First-principles data

An O atom (bonded to 1 In, 1 Ga and 1 Zn; 2.64 Å from the defect) at interstitial H (charge -1; as a hydroxyl; nearest metals Ga at 2.4 Å, Zn at 2.8 Å, In at 2.9 Å, Ga at 3.0 Å and Ga at 3.2 Å) in InGaZnO4 (amorphous, low density, 5.24 g/cm³) was studied in LAK on r²SCAN geometries (remark: such values missed their lab check; a learned potential made the glass; it may ionize in a larger cell; metals trap two of the electrons, and in HSE06 such forms are almost never as stable as charge +1; includes a lasting rearrangement of the glass), where its oxygen-17 quadrupolar coupling C_Q equals 4.37 MHz.